{"formula": "C diffusion along the coincidence interface of Mo(110) with Ru(0001)", "case": "15:16 coincidence cell, rotation angle 24.7°, Ru strained by 3% and 0.9%", "xc": "r2SCAN", "remark": "this method missed its lab check; an idealized interface", "energy of the substitutional C above the most stable state of C there [eV]": 1.53, "energy of the interstitial C above the most stable state of C there [eV]": 0.00}